Calculated properties

- Ga₃Al₅P₈ in R3m, Pb at the Ga position (Pb_Ga) (site 1 of 3), 1 in 9: DFT-r2SCAN cell parameter a 3.890 Å, unit-cell parameter c 76.27 Å, doped-site bond distance d_avg, averaged over the 4 nearest neighbours 2.667 Å, change in cell volume per atom 1.804 %
- Ti6Sn2O in Fm-3m, (111) surface, 19.1 Å film: DFT (LDA) density of states within about 0.2 eV of the Fermi energy 1.287 states/eV per atom
- NbMo3S7Se in Pm, neutral Mo interstitial, 24-atom cell: GFN1-xTB (tight binding) (remark: doubtful: the cells may differ in a second way, such as a distortion that only some of them made, so their differences needn't come from the stated change) density of states within about 0.4 eV of the Fermi energy 0.459 states/eV per atom
- Co2Cu2In2BiSb in Pm: PBEsol+DMFT largest long-lived d-shell local moment in the paramagnetic state 0.343 Bohr magnetons, largest instantaneous d-shell moment m_inst 1.418 Bohr magnetons, quasiparticle mass renormalisation 1.504
- Ba₂BiTaO₆ in R3̄, Y at the Ta position (Y_Ta), 1 in 4: r2SCAN+D3(BJ)-ATM substitution energy 2.60 eV
- Mn5Si3-type Y₅Si₃, Lu at the Y position (Lu_Y) (15-fold site), 1 in 20: r2SCAN+SOC (remark: doubtful: it includes the strain energy of another functional's geometry) substitution energy 0.14 eV
- LaCuGa in P6̄2m: optB86b-vdW density of states within about 0.2 eV of the Fermi energy 0.616 states/eV per atom
- V₃Mo₃Sn₂ in R32, neutral Mo vacancy (Vac_Mo), 32-atom cell: DFT-HSE06 density of states within about 0.4 eV of the Fermi energy 0.491 states/eV per atom